ωB97X-D3(BJ) predicts that the product adduct in the gas-phase ligand-exchange reaction of Ta(CH₃)F₄ with Al(CH₃)₃ to give Ta(CH₃)₂F₃ and Al(CH₃)₂F (calculated as a singlet) has an entropy at 298 K and 1 bar relative to the separated reactants of -183.6 J/(mol K), a F-Al distance (additional bond between the two reactants) of 1.85 Å, a F-Al Mayer bond order (additional bond between the two reactants) of 0.51 and a total Hirshfeld charge on the first reactant's atoms of -0.02 e.
HSE06 hybrid DFT gives a B atom occupying a Mg lattice site neighboring a Sc atom occupying a Mg lattice site in rock-salt MgO (charge -1, spin 1/2, about Cs symmetry, nucleus: Mg with 6 O at 2.01 to 2.40 Å and 1 B at 2.33 Å, 2.33 Å from the atom with the most spin, mean of 2 alike) (remark: the isotropic part lacks core polarization) an isotropic ²⁵Mg hyperfine coupling a of -5.69 MHz and an axial ²⁵Mg hyperfine coupling b (A∥ = a + 2b) of -0.67 MHz.
one-shot HSE06 on r²SCAN+rVV10 orbitals and geometries gives a free-standing (-111) film of 6 cation layers cut from monoclinic (P21/c) HfO2 (2×1 cell, bare, doped with 2 Y for Hf and 1 O vacancy per 87 Å² cell, dopants in the middle layers) (remark: not checked against measurements; the k-mesh can miss a band edge) an ionisation energy (face with the higher vacuum level) of 7.61 eV, an ionisation energy (face with the lower vacuum level) of 7.39 eV, an electron affinity (face with the higher vacuum level) of 2.57 eV, an electron affinity (face with the lower vacuum level) of 2.35 eV and a calculated band gap (counting any surface states) of 5.04 eV.
LAK on r²SCAN geometries predicts that an O atom (bonded to 2 Ga and 1 Zn; 3.56 Å from the defect) at interstitial H (charge +1; as a hydroxyl; nearest metals Zn at 2.2 Å, Ga at 2.3 Å, Zn at 2.4 Å, Zn at 2.6 Å and Ga at 2.6 Å) in amorphous Ga-Zn mixed oxide with a molar Ga-to-Zn ratio of 1:1 (remark: such values missed their lab check; a learned potential made the glass) has a quadrupole coupling C_Q of ¹⁷O of 6.01 MHz.
PBE0-D3(BJ)//ωB97X-D3(BJ) gives the reactant complex of the gas-phase silylation NiCl2 + SiHCl3 → Ni(SiCl3)Cl + HCl (triplet) (remark: not checked against measurements) an enthalpy at 298 K relative to the separated reactants of -33.3 kJ/mol.
LAK on r²SCAN geometries predicts that a Zn atom (bonded to 3 O; to 4 O without the defect; 2.71 Å from the defect) at an O vacancy (charge 0; the missing O was bonded to 1 In and 3 Zn; nearest metals Zn at 1.7 Å, In at 2.4 Å, Zn at 2.4 Å, Zn at 2.7 Å and Zn at 3.0 Å) in amorphous In-Zn mixed oxide with a molar In-to-Zn ratio of 1:2 (remark: such values missed their lab check; a learned potential made the glass) has a quadrupole coupling C_Q of ⁶⁷Zn of 55.2 MHz.
HSE06 on r²SCAN geometries predicts that a Zn atom (bonded to 4 O; 2.20 Å from the defect) at an O vacancy (charge +2; the missing O was bonded to 1 In and 3 Zn; nearest metals Zn at 2.2 Å, Zn at 2.2 Å, In at 2.6 Å, Zn at 2.6 Å and Zn at 3.5 Å) in amorphous In-Zn mixed oxide with a molar In-to-Zn ratio of 1:3 (remark: such values missed their lab check; a learned potential made the glass) has a quadrupole coupling C_Q of ⁶⁷Zn of 20.9 MHz.
TASK gives N on O's site with added H near the interface of amorphous SiO2 on amorphous InGaZnO4 (6.5 Å into the amorphous InGaZnO4 from interface 1) (remark: one site in one model; the passivant doesn't stay bonded at the defect; includes a wider rearrangement of the stack; an unsure charge correction; the same calculation in HSE06 missed its lab check) a transition level above valence band of amorphous InGaZnO4 (+6/+5) of 1.25 eV and a transition level above valence band of amorphous InGaZnO4 (+5/0) of 1.17 eV.
HISS predicts that a vanadium atom occupying a Ti lattice site in anatase O₂Ti (total magnetic moment 1 μB for q = 0 and 2 μB for q = -1) has a mass-weighted displacement ΔQ between the charge states (0/-1) of 1.53 amu^½ Å and a largest displacement of an atom between the charge states (0/-1) of 0.12 Å.
rev-vdW-DF2 predicts that an ordered monolayer of the carboxylic acid C13H10O2 (R-COOH → RCOO* + ½ H2, R = biphenyl-4-yl) on adsorbate-free Rh(111) surface (4.6 molecules per square nanometre, with 2 in the computational cell) (remark: this kind of calculation missed its lab check; such tilts were far too large) has a mean tilt of the tails from the surface normal of 1 degrees.
LDA on r²SCAN+rVV10 geometries gives a free-standing (111) slab of polar orthorhombic (Pca21) ZrO₂ with 6 cation layers (P along c, +P face capped with 1 OH⁻ and −P face with 1 H⁺, 2 Al substituting Zr plus 1 O vacancy per 46 Å² cell, dopants at the film center) (remark: not checked against measurements; sensitive to the arrangement of H; its sign can depend on which middle layer the dopants took) a change on doping in the vacuum-level step (polarization's positive face minus polarization's negative face) of 0.28 eV.
harmonic transition-state theory on optB88-vdW//rev-vdW-DF2 predicts that the surface reaction SiH₄_ad → SiH₃_ad + H_ad on Si-terminated MoSi₂(112) (tetragonal phase) in the presence of 8.1 coadsorbed Cl per nm² (cell cross-section 1.24 nm^2) (remark: the same calculation in rev-vdW-DF2 missed its lab check on clean surfaces' barriers; the layer has a lower arrangement that the search missed; the surface itself rearranges; the layer rearranges into a higher form than its reference, and a lower one may exist; may include a further rebuilding of the surface; a lower path, on which other bonds change too, may exist) has a log10 of the reaction probability per collision from the gas (300 °C, if the layer doesn't block it) of -13.0.
RPBE//rev-vdW-DF2 predicts that the surface reaction AlHCl₂_ads → AlHCl_ads + Cl_ads on single-crystal Co(0001) (remark: the saddle has no imaginary mode on a rigid slab) has an energy of the transition state relative to the gas-phase reactant of -0.52 eV.
HSE06 hybrid DFT gives interstitial hydrogen in amorphous indium magnesium oxide (In:Mg = 5:1) (145-atom model no. 4, E_F = E_CBM, chemical potential from ½H₂) (remark: a learned potential made the glass; not checked against measurements) a formation energy at the most stable site (charge +1) of -1.16 eV and a formation energy at the most stable site (charge -1, counting only the hydride at -1) of 1.21 eV.
r²SCAN with semicore states gives an O atom (bonded to 3 In and 1 Zn at 2.11 to 2.18 Å) in amorphous mixed oxide of indium, gallium and zinc in the atomic proportions 3:1:1 (defect-free, melt-quenched sample 8) (remark: such values missed their lab check; a learned potential made the glass) a quadrupole coupling C_Q of ¹⁷O of 1.46 MHz.
TASK on r²SCAN+rVV10 geometries gives 2H-MoSe₂ (space group P63/mmc) with Sb replacing 1% of the Se atoms (3.2×10²⁰ cm⁻³) (ordered uncharged dopants in a bulk layered crystal, r2SCAN+rVV10-optimized lattice of the undoped material, spin-orbit effects ignored) (remark: the same calculation in HSE06 missed its lab check) an optical effective mass of the holes of 0.992 m_e and a unscreened plasma energy of 0.670 eV.